First-principles data

According to DFT-PBEsol, a cadmium-for-indium substitution (Cd(In)) (site 3 of 3) in In₆AsSb₅ [P-4m2, tetragonal] (1 in 12) (remark: doubtful: a missing or small moment may come from starting with too little spin, or none) has a total magnetic moment per cell of 0.000 μ_B and a largest single-site spin moment (m_max) of 0.000 μ_B. According to DFT-PBEsol, a bismuth-for-selenium substitution (Bi(Se)) in YSeH [P-6m2, hexagonal] (1 in 8) (remark: doubtful: the moment doesn't fit the electron count, so bands are partly filled on this k-mesh) has a total magnetic moment per cell of 0.876 μ_B and a largest single-site spin moment (m_max) of 0.186 μ_B. At the DFT-PBEsol level, a lithium-for-magnesium substitution (Li(Mg)) in Mg₄SiGe [P4/mmm, tetragonal] (1 in 16) (remark: doubtful: the moment doesn't fit the electron count, so bands are partly filled on this k-mesh) shows a total magnetic moment per cell of 0.729 μ_B and a largest single-site spin moment (m_max) of 0.078 μ_B. According to DFT-PBE, a cadmium-for-gallium substitution (Cd(Ga)) in LuGaAl₂O₆ (lutetium gallium aluminum oxide) [R3, rhombohedral] (1 in 4) has a total magnetic moment per cell of 0.999 μ_B and a largest single-site spin moment (m_max) of 0.086 μ_B. At the DFT-PBEsol level, a bismuth-for-cadmium substitution (Bi(Cd)) in ZnCdTe₂ (zinc cadmium telluride) [P-4m2, tetragonal] (12.5% Bi) (remark: doubtful) shows a total magnetic moment per cell of 0.247 μ_B and a largest single-site spin moment (m_max) of 0.062 μ_B. According to r²SCAN+D4, a neutral vacancy on the zinc sublattice (V(Zn)) (site 1 of 2) in Mg₂CdZn₂O₅ (magnesium cadmium zinc oxide) [Cm, monoclinic] (30-atom cell) has a total magnetic moment per cell of 2 μ_B and a largest single-site spin moment (m_max) of 0.370 μ_B. At the PBE+D3(BJ) level, Zr substituting for Al (next to 2 Br, 1 Cl and 1 P) in Al2PCl2Br [P2/m] (1 in 8) shows a total magnetic moment per cell of 1 μ_B and a largest single-site spin moment (m_max) of 0.388 μ_B. At the DFT (LDA) level, Al substituting for Si (site 2 of 2) in SnGeSi2O8 [P1] (1 in 4) shows a total magnetic moment per cell of 1 μ_B and a largest single-site spin moment (m_max) of 0.185 μ_B. At the DFT-PBEsol level, a neutral tungsten-on-bismuth antisite defect (W(Bi)) (site 2 of 2) in Bi₂ZrWO₈ (bismuth zirconium tungsten oxide) [C2, monoclinic] (24-atom cell) (remark: doubtful: the moment doesn't fit the electron count, so bands are partly filled on this k-mesh) shows a total magnetic moment per cell of 1.18 μ_B and a largest single-site spin moment (m_max) of 0.739 μ_B. At the DFT-PBE level, a nitrogen-for-oxygen substitution (N(O)) (site 3 of 4) in Mg₆ZnO₇ (magnesium zinc oxide) [R-3m, rhombohedral] (4.76% N) shows a total magnetic moment per cell of 1 μ_B and a largest single-site spin moment (m_max) of 0.470 μ_B. According to SCAN, a neutral lithium-on-yttrium antisite defect (Li(Y)) in monoclinic YLiO₂ [P2₁/c, monoclinic] (32-atom cell) has a total magnetic moment per cell of 1.999 μ_B and a largest single-site spin moment (m_max) of 0.381 μ_B. At the DFT-PBEsol level, neutral fluorine in an interstitial position (Fᵢ) in B1 NaI (32-atom cell) (remark: doubtful: the moment doesn't fit the electron count, so bands are partly filled on this k-mesh) shows a total magnetic moment per cell of 0.819 μ_B and a largest single-site spin moment (m_max) of 0.059 μ_B.